Simulation summary

rhombohedral HfPb$_2$O$_4$ (#166), (11$\bar{2}$6) face; r2SCAN+U (remark: perhaps lowered by a distortion); specific surface energy: 0.14 J/m²
Li3Bi3Te2O12 (Ia-3d), (100) surface; r²SCAN; specific surface energy: 1.00 J/m²
Zn2Mo3O8 (P63mc), (10-12) surface; r²SCAN (remark: may be polar); specific surface energy: 1.41 J/m²
rhombohedral Sr$_2$NF (#166), (0001) face; r²SCAN; specific surface energy: 0.57 J/m²
monoclinic BiAsS$_4$ (#4), (012) face; r2SCAN+rVV10; specific surface energy: 0.19 J/m²
triclinic RuZr$_6$O (#2), (100) face; r²SCAN; specific surface energy: 1.65 J/m²
cubic Cu$_3$Ge (#221), (111) face; r²SCAN; specific surface energy: 1.02 J/m²
Cu2GeSeS2 (Imm2), (101) surface; r²SCAN; specific surface energy: 0.40 J/m²
orthorhombic Ca$_9$As$_2$S$_6$ (#62), (301) face; r²SCAN (remark: may be polar); specific surface energy: 0.81 J/m²
hexagonal Cu$_5$IrCa$_6$As$_6$ (#189), (10$\bar{1}$2) face; r²SCAN; specific surface energy: 1.03 J/m²
monoclinic PdCd$_{15}$Te$_{15}$ (#7), (012) face; r²SCAN; specific surface energy: 0.29 J/m²
Y4O4NI (P-3m1), (0001) surface; r2SCAN+rVV10; specific surface energy: 0.39 J/m²